formula, space group, theory, result
In2La3Sn, "P-3m1, #164", DFT-r2SCAN, La 5d orbital occupancy per atom 2.2; occupied La 5d band centre relative to EF -2.01 eV; La 4f orbital occupancy per atom 0.2; occupied La 4f band centre relative to EF -1.20 eV; In 5s orbital occupancy per atom 1.3; occupied In 5s band centre relative to EF -5.56 eV
GaSn2Sr2, "C2/m, #12", DFT-r2SCAN, modulus of rigidity (G) 21.3 GPa; Young's modulus 53.8 GPa; Poisson's ratio ν 0.26; density ρ 5.28 g/cm^3; bulk modulus 37.6 GPa; universal anisotropy index A^U 0.56
C15H12N4OS, P-1, r²SCAN+rVV10 shifted to the HSE06 gap, photon energy hν at the 1 per micron onset of direct absorption 3.63 eV; calculated absorption onset relative to the band gap 0.07 eV; photon energy hν at the 10 per micron onset of direct absorption 3.95 eV; direct absorption coefficient at 589 nm 0.00 per μm; ideal solar conversion efficiency of a 0.5 micron thick PV cell without phonon-assisted absorption 0.8 %
tin(IV) fluoride, "Cmmm, #65", r²SCAN+rVV10, electron effective mass 0.54 m_e
Ag2Cs2PaTe4, "C2/m, #12", r²SCAN+rVV10, cell volume per atom 35 Å3/atom
C4H4O4Pb, "P2_1/c, #14", r²SCAN+rVV10 shifted to the HSE06 gap, refractive index extrapolated to infinite wavelength 1.81; optical permittivity ε_opt 3.26; n at 589 nm 1.84; Δn (long-wavelength limit) 0.071; Δn(589 nm) 0.076; Abbe number (νd) 34
CuPY2, "Amm2, #38", DFT-r2SCAN, real part of the relative permittivity at 633 nm 2.4; imaginary part of the relative permittivity at 633 nm 12
CoGe2MnSc, "I-4m2, #119", DFT-r2SCAN, reflectance at 450 nm 44 %; reflectance at 550 nm 47 %; reflectance at 633 nm 50 %; reflectance at 650 nm 51 %